r²SCAN run on clean W(110) surface after addition of 7.1 F/nm², recoil ejection of WF from the surface, collective kick of the WF unit (shared ligands in) along the surface normal, outward, 10 W–W, 1 W–F and 1 F–W bonds to the surface, W at −1.55 Å relative to the highest atom, 0.85 nm² cell, 0 K finished: mean Bader charge on the bonded F neighbors before the kick = -0.70 e, mean Bader charge on the bonded W neighbors before the kick = 0.20 e
r²SCAN run on fluorinated α-Al2O3(0001), with 15.3 bridging F per nm², then modified (O replaced by 2 F: 4.4 per nm²), recoil ejection of AlF from the surface, outward normal recoil on the AlF moiety as a whole, bridging ligands shared with neighbours included, surface coordination 5 Al-F/1 F-Al, Al 1.17 Å down from the highest atom, 1.37 nm² surface cell, 0 K finished: mean Bader charge on the bonded F neighbors before the kick = -0.85 e